## CH6N2OS (P2_1/c)
r²SCAN+rVV10 results
hole effective mass at 14° from [101]: 22 m₀
m*_h,b: 22 m₀
hole effective mass at 2° from [10−1]: 24 m₀

## PbGaNbO5 (C2/c)
DFT-r2SCAN results
hole effective mass at 14° from the normal to the bc plane: 0.51 m₀
m*_h,b: 0.62 m₀
m* of holes at 14° from the c-axis: 2.0 m₀